PBE+D3(BJ) predicts that ordered MoS1.5Se0.25Te0.25 (space group Pm) (at 2 GPa) has a calculated lowest direct bandgap of 1.073 eV. GGA-PBEsol predicts that Cs3RbPt2Cl12 (space group P-4m2) (+6.75% shear strain between [001] and [100]) has a calculated lowest direct bandgap of 1.937 eV. r²SCAN predicts that BaAl2TiO6 (space group R32) has a calculated lowest direct bandgap of 1.972 eV. HSE06@PBE predicts that ordered AgTa0.5Nb0.5O3 (space group C2/c) has a calculated lowest direct bandgap of 3.904 eV.